DFT (r2SCAN) predicts that an O atom (bonded to 3 In and 1 Zn at 1.96 to 2.50 Å) in a-InGaZnO4 model prepared by cooling at 3 K/ps (non-defective cell, melt-quench realization 6) (remark: such values missed their lab check; a learned potential made the glass) has a quadrupole coupling C_Q of ¹⁷O of -2.62 MHz and a field-gradient asymmetry η of 0.73. DD-PBE0 on HSE06 geometries predicts that the Be_i–P_N center in wurtzite GaN (charge +1, spin 1/2, about Cs symmetry, nucleus: Ga with 4 N at 1.94 to 2.09 Å and 1 Be at 2.40 Å, 2.4 Å from the atom with the most spin, mean of 2 alike) (remark: this charge is never the stable one) has a quadrupole coupling eQVzz/h of ⁶⁹Ga of 30.2 MHz and a net spin on the atom (in its Voronoi cell) of 0.051 electrons. DFT (r2SCAN) gives a Zn atom (bonded to 4 O; 3.16 Å from the defect) at interstitial H (charge +1; as a hydroxyl; nearest metals Zn at 2.4 Å, Zn at 2.5 Å, Zn at 2.5 Å, In at 2.8 Å and Zn at 2.9 Å) in amorphous In-Zn mixed oxide with a molar In-to-Zn ratio of 2:1 (remark: such values missed their lab check; a learned potential made the glass) a quadrupole coupling C_Q of ⁶⁷Zn of 25.6 MHz and a field-gradient asymmetry η of 0.20. rev-vdW-DF2//r2SCAN+rVV10 predicts that the ligand transfer F* + Si(CH3)4 → CH3* + SiF(CH3)3, which hands CH3 to a top In atom (originally bonded to 3 O and 3 F) on fluorine-terminated bixbyite-type In2O3(111) with a F surface density of 3.4 nm⁻² (periodic surface cell, 1.78 nm² in area) (remark: not checked against measurements; the reagent may bind far more strongly at the surface's O) has an adsorption energy before reaction (negative if bound) of -0.29 eV. r2SCAN+rVV10 predicts that polar orthorhombic (Pca21) ZrO2 with Sc on 12.5% of the cation sites and compensating vacancies on 3.12% of the O sites ((001) film at +2% biaxial strain, one quasi-random Zr28Sc4O62 cell, uniform polarization reversal through the tetragonal structure) (remark: the polar phase is strongly distorted; the tetragonal structure is distorted) has a mean travel of the anions relative to the cations of 0.415 Å and an effective charge of an anion over its travel of -1.88 e. HSE06 on r2SCAN geometries predicts that an In atom (neighbours O at 2.13, 2.13, 2.20, 2.30 and 2.40 Å; H at 1.86 Å; nearest metal Ga at 2.93 Å; 1.86 Å from the defect) at an O vacancy with one H 2.8 Å away (charge -1; as H on metal; the missing O was bonded to 3 In; the metals nearest to the vacant site are In at 1.6 Å, In at 1.8 Å, In at 2.3 Å, In at 3.2 Å and Ga at 3.6 Å) in amorphous phase of In-Ga-Zn-O with 3:1:1 cation stoichiometry (remark: such values missed their lab check, which had only other elements; a learned potential made the glass; it may ionize in a larger cell; metals trap two of the electrons, and in HSE06 such forms are almost never as stable as charge +1) has a quadrupole coupling C_Q of ¹¹⁵In of 246 MHz and a field-gradient asymmetry η of 0.86. harmonic transition-state theory on RPBE//rev-vdW-DF2 predicts that the reaction Ni(tmeda)Cl* + AlH3Cl* → NiH(tmeda)Cl* + AlH2Cl* on Al-terminated NiAl(100) (tmeda: tetramethylethylenediamine) has a log10 of the forward rate constant in s⁻¹ (200 °C, per site at unit coverages) of 9.4, a log10 of the forward rate constant in s⁻¹ (300 °C, per site at unit coverages) of 10.0, a log10 of the forward rate constant in s⁻¹ (400 °C, per site at unit coverages) of 10.4 and a log10 of the backward rate constant in s⁻¹ (300 °C, per site at unit coverages) of 9.1. r2SCAN ΔSCF predicts that S on O's site next to Sn on Hf's site in monoclinic HfO2 [P21/c] (charge 0, on the O site with 3 Hf at 2.04 to 2.14 Å, atom: Hf with 6 O at 2.04 to 2.28 Å and 1 S at 2.52 Å, 2.5 Å from the defect) (remark: such values missed their lab check, which had only other elements; the frozen core may make Hf's shifts 10 to 20% too large) has a core-level Hf 4f binding-energy shift (relative to the perfect crystal) of -0.20 eV, an initial-state part of the Hf 4f shift (relative to the perfect crystal) of -0.07 eV and a final-state (screening) part of the Hf 4f shift (relative to the perfect crystal) of -0.13 eV. a mean-field microkinetic model on optB88-vdW//rev-vdW-DF2 (worse than guessing on published processes) predicts that thermal ALD of RhAl on Al/Rh-terminated RhAl(110) from RhH(PF3)4, then AlH3(N(CH3)3) (doses: 10 Pa for 2 s then 100 Pa for 10 s, with 5 s purges) (remark: this model missed its lab check; growth from the precursor alone may be false; saturation is unsure, as dense layers rebuild the surface; the cycles deposit an excess of the co-reactant's metal, with solid AlP favoured; the co-reactant alone keeps depositing its own metal) has a net Rh growth per cycle (400 °C) of 0.031 atoms/nm². r2SCAN+rVV10//rev-vdW-DF2 gives NO(ads) on Ru(0001) at a preadsorbed DMBD coverage of 1.3 nm⁻² (1.59 nm² cell, dmbd: 2,3-dimethylbutadiene) (remark: the same calculation in rev-vdW-DF2 missed its lab check on clean surfaces) an adsorption energy (negative if bound) of -3.03 eV. r2SCAN+rVV10 gives the etch step (*C)2(*CF)CF + F(g) → (*C)(*CF)CF2 + *C• (F• breaking the C-C back bond) on F-saturated diamond(100)-(2×1) dimer rows, one F per dimer atom (periodic surface cell, 1.01 nm² in area) a zero-point correction to the activation barrier (from the adsorbed state) of -0.02 eV, a zero-point correction to the transition-state energy (relative to the separated reactants) of -0.02 eV, a zero-point correction to the adsorption energy before reaction of 0.01 eV and a zero-point correction to the reaction energy (from the separated reactants to the product) of 0.06 eV. r2SCAN+rVV10 gives the band of the antisymmetric deformation of CH3 bonded to C (6 modes per cell) at the reacting site after the step O-H* + Hf(OEt)4 → O-Hf(OEt)3* + EtOH on hydroxylated (101) face of α-cristobalite SiO2 with 4.9 OH nm⁻² present as single silanols (computational cell 1.6 nm² in area) (remark: such values missed their lab check in r2SCAN+rVV10; the product may have lower forms) a harmonic wavenumber of the band's lowest mode of 1465 cm-1 and a harmonic wavenumber of the band's highest mode of 1481 cm-1. PBEsol on r2SCAN+rVV10 geometries gives a shorted capacitor of wurtzite Al0.67Sc0.33N (0001) on Al(111) and under Ru(0001) (8 cation planes thick, ordered alloy with zigzag chains of the rarer cation, fcc Al and hcp Ru strained to fit the film, abrupt single-domain model, at the top electrode) (remark: the same calculation in r2SCAN+rVV10 missed its lab check; an electrode reconstructed; includes any change in the interface's bonding) a change in the electron barrier on polarization switching (pointing away from the electrode minus toward it) of -0.51 eV. RPBE//rev-vdW-DF2 gives Sc(MeCp)3 adsorbed on Sc/Si-terminated ScSi(010) (axes c < a < b) (remark: the same calculation in rev-vdW-DF2 missed its lab check; an adsorbed state has a lower form, perhaps behind a barrier) an adsorption energy (negative if bound) of 0.00 eV and a formation energy (against Sc(s), CH4(g) and H2(g)) of 19.22 eV. HSE06 ΔSCF on r2SCAN geometries gives an O atom (of a hydroxyl; neighbours Zn at 2.06 Å (which has 4 O), In at 2.08 Å (5 O), Zn at 2.26 Å (5 O); H at 1.039 Å; 1.04 Å from the defect) at an O vacancy holding two H (charge +2; as one H on metal and a hydroxyl; the missing O was bonded to 3 In and 1 Zn; nearest metals In at 2.0 Å, Zn at 2.3 Å, In at 2.4 Å, In at 2.8 Å and Zn at 2.8 Å) in amorphous phase of In-Ga-Zn-O with 2:1:3 cation stoichiometry (remark: a learned potential made the glass; without the cell's charged background, about 0.2 eV higher per unit of positive charge) a core-level O 1s binding-energy shift (relative to its element's mean in the defect-free film) of 1.11 eV. HSE06+rVV10 on r2SCAN+rVV10 geometries gives one vanadium atom on an unsupported 1H-phase MoTe2 monolayer with one tellurium vacancy on the upper side (adsorbed from above, 62-atom sheet supercell) a highest filled level relative to the vacuum (on the atom's side) of -5.14 eV and a lowest empty level relative to the vacuum (on the atom's side) of -3.77 eV.